Simulation summary

We ran DFT (r2SCAN) on B2 ScRu and found that its Poisson's ratio (Hill average) is 0.330, its longitudinal speed of sound in a polycrystal is 5.573 km/s, its transverse speed of sound in a polycrystal is 2.810 km/s and its elastic Debye temperature is 369.4 K.

We ran DFT-PBEsol on VWPt₂ [Cmmm] and found that its Poisson's ratio (Hill average) is 0.271, its longitudinal speed of sound in a polycrystal is 5.343 km/s, its transverse speed of sound in a polycrystal is 2.994 km/s and its elastic Debye temperature is 407.2 K.

When pyrite-type ruthenium ditelluride (at a pressure of 3 GPa) is calculated with DFT (r2SCAN), the Poisson's ratio (Hill average) is 0.228, the longitudinal speed of sound in a polycrystal is 5.309 km/s, the transverse speed of sound in a polycrystal is 3.151 km/s and the elastic Debye temperature is 372.2 K.

We ran DFT-PBEsol on PdRh₂ [Immm] and found that its Poisson's ratio (Hill average) is 0.297, its longitudinal speed of sound in a polycrystal is 5.854 km/s, its transverse speed of sound in a polycrystal is 3.147 km/s and its elastic Debye temperature is 435.8 K.

We ran DFT (r2SCAN) on Mg₃PCl₃ [Pm-3m] and found that its Poisson's ratio (Hill average) is 0.222, its longitudinal speed of sound in a polycrystal is 6.713 km/s, its transverse speed of sound in a polycrystal is 4.013 km/s and its elastic Debye temperature is 486.3 K.

We ran hybrid DFT (HSE06) on Nb₆RhAu [Pm-3] and found that its Poisson's ratio (Hill average) is 0.316, its longitudinal speed of sound in a polycrystal is 5.662 km/s, its transverse speed of sound in a polycrystal is 2.939 km/s and its elastic Debye temperature is 379.6 K.

When Ba₃MgO [Pm-3m] is calculated with AM05, the Poisson's ratio (Hill average) is 0.348, the longitudinal speed of sound in a polycrystal is 3.259 km/s, the transverse speed of sound in a polycrystal is 1.573 km/s and the elastic Debye temperature is 163.3 K.

We ran DFT-PBEsol on BaSrScAsO6 [F-43m] and found that its Poisson's ratio (Hill average) is 0.234, its longitudinal speed of sound in a polycrystal is 7.132 km/s, its transverse speed of sound in a polycrystal is 4.202 km/s and its elastic Debye temperature is 601.4 K.